[r2SCAN meta-GGA] Sc₄ZrNi₂Bi (space group I4/mcm, No. 140): per-atom electron population of the occupied Sc(3d) states = 1.8, occupied Sc 3d band centre relative to E_F = -1.58 eV, per-atom electron population of the occupied Zr(4d) states = 3.3, occupied Zr 4d band centre relative to E_F = -1.90 eV, per-atom electron population of the occupied Ni(3d) states = 8.8, occupied Ni 3d band centre relative to E_F = -2.28 eV
[r2SCAN meta-GGA] K2ReF6 (space group P42/mnm): hull distance = 31 meV per atom, E_coh = 4.36 eV atom⁻¹, density = 3.71 g/cm3, formation energy E_f calculated with spin–orbit coupling (SOC) = -2.736 eV atom⁻¹
[r2SCAN meta-GGA] LiDyO₂ (space group Pnma, No. 62): average Bader charge of Li = 0.88 e, average Bader charge of Dy = 2.14 e, average Bader charge of O = -1.51 e
[r2SCAN+rVV10] Gd₇RuI₁₂ (space group R-3, No. 148): energy separation to the next valence band of the same spin = 0.07 eV
[r2SCAN+rVV10 shifted to the HSE06 gap] RuO4 (space group P-43n): optical absorption edge at 10 μm⁻¹ (direct transitions only) = 3.75 eV, direct absorption coefficient at 589 nm = 0.00 per μm, ideal solar cell efficiency η (thickness L = 0.5 μm, direct absorption) = 0.8 %
[r2SCAN meta-GGA] NASICON-type Ti₄Sn(PO₄)₆: per-atom electron population of the occupied P(3p) states = 1.0, occupied P 3p band center relative to the valence band maximum = -5.54 eV, per-atom electron population of the occupied O(2p) states = 5.0, occupied O 2p band center relative to the valence band maximum = -3.25 eV
[r2SCAN+rVV10] Ba3Pt2As4 (space group C2/m): single-crystal elastic constant C44 = 24.3 GPa, single-crystal elastic constant C55 = 37.0 GPa, single-crystal elastic constant C66 = 35.8 GPa, single-crystal elastic constant C15 = 0.2 GPa, single-crystal elastic constant C25 = -19.5 GPa, single-crystal elastic constant C35 = -11.3 GPa
[r2SCAN meta-GGA] Ba2Ga7Al (space group P-4m2): shear modulus = 36.4 GPa, modulus of elasticity = 89.5 GPa, negative ratio of transverse to axial strain = 0.23, density = 5.86 g/cm3, incompressibility K = 54.7 GPa, elastic anisotropy index Aᵁ = 0.17
[r2SCAN+rVV10] Cs₂EuI₂Cl₂ (space group I4/mmm, No. 139), Eu-151 Mossbauer data: Eu isomer shift δ (vs. EuF₃) = -13.1 mm/s, eQV_zz(Eu) = 7.14 mm/s, Eu-site V_zz = 5.68 ×10²¹ V/m², EFG asymmetry parameter η at the Eu site = 0.00
[r2SCAN meta-GGA] Ag₄ZnAl₇ (space group P-3m1, No. 164): Ag-4d N(E_F) per eV per Ag atom = 0.049, Zn-3d N(E_F) per eV per Zn atom = 0.008, Al-3p N(E_F) per eV per Al atom = 0.20
[r2SCAN meta-GGA] K3Sr2IrO6 (space group C2/m): per-atom electron population of the occupied K(3p) states = 5.9, occupied K 3p band center relative to the valence band maximum = -14.10 eV, per-atom electron population of the occupied Ir(5d) states = 6.4, occupied Ir 5d band center relative to the valence band maximum = -4.23 eV, per-atom electron population of the occupied O(2p) states = 5.1, occupied O 2p band center relative to the valence band maximum = -2.99 eV
[r2SCAN meta-GGA] Zr₂MnCoIr₂Al₂ (space group P-4m2, No. 115): logarithmic derivative of the magnetic moment with respect to volume = 0.72, incompressibility K = 168 GPa
[r2SCAN meta-GGA] Y3Os2O10 (space group P-1): net magnetization = 0.07 Bohr magnetons per atom
[HSE06 hybrid DFT] RbPaVO₄ (space group Imma, No. 74): calculated band gap E_g = 2.65 eV
[r2SCAN+rVV10] Ga2Te2S (space group Cc): shear modulus = 20.3 GPa, modulus of elasticity = 49.7 GPa, negative ratio of transverse to axial strain = 0.23, density = 4.97 g/cm3, incompressibility K = 29.5 GPa, elastic anisotropy index Aᵁ = 0.56
[r2SCAN meta-GGA] Ti₂Cu₃Ga₃ (space group Pmmm, No. 47): smallest copper–copper separation d_min = 2.62 Å, shortest Cu–Ga distance = 2.63 Å, shortest Ti–Ga distance = 2.66 Å
[r2SCAN meta-GGA] TaPd₈Al₂ (space group C2/m, No. 12): intraband plasma frequency = 3.54 eV, √⟨v_F²⟩ = 3.89 ×10⁵ m/s, ρ_0λ product = 17.1 ×10⁻¹⁶ Ω m², minimum plasma frequency = 3.01 eV, maximum plasma frequency = 3.79 eV, best-axis ρλ = 15.0 ×10⁻¹⁶ Ω m²
[r2SCAN+U] Ba2Cu2CrF12 (space group P-1): net magnetization = 0.00 Bohr magnetons per atom
[r2SCAN meta-GGA] BiF₄ (space group I4₁/amd, No. 141): Bi-site V_zz = 17.0 ×10²¹ V/m², EFG asymmetry parameter η at the Bi site = 0.00, magnitude of C_Q(Bi) = 173 MHz, highest Bi NQR frequency = 28.9 MHz, F-site V_zz = 14.9 ×10²¹ V/m², EFG asymmetry parameter η at the F site = 0.18
[r2SCAN+rVV10] NaCl-type neptunium antimonide: density = 9.48 g/cm3
[r2SCAN meta-GGA] SrAg2BS4 (space group I-42m): per-atom electron population of the occupied Ag(4d) states = 9.7, occupied Ag 4d band centre relative to E_F = -3.97 eV, per-atom electron population of the occupied B(2p) states = 2.3, per-atom electron population of the occupied S(3p) states = 4.7, occupied S 3p band centre relative to E_F = -3.12 eV
[r2SCAN meta-GGA] Y2Cu2Ga3 (space group Cmcm): smallest gallium–gallium separation d_min = 2.45 Å, shortest Cu–Ga distance = 2.48 Å, shortest Y–Ga distance = 2.97 Å
[r2SCAN meta-GGA] Y₂CoRhB₂N₂ (space group P-4m2, No. 115): site-projected magnetic moment of Co = 0.20 μB
[r2SCAN meta-GGA] YRh₅SnP₂ (space group P4/mmm, No. 123) (remark: metallic, and in good metals electrons carry most of the heat): B/G ratio = 1.79, longitudinal sound velocity = 5.84 km s⁻¹, transverse wave speed c_T = 3.30 km s⁻¹, average sound velocity = 3.67 km s⁻¹, Debye temperature T_D = 440 K, κ_L,min = 1.1 W/(m K)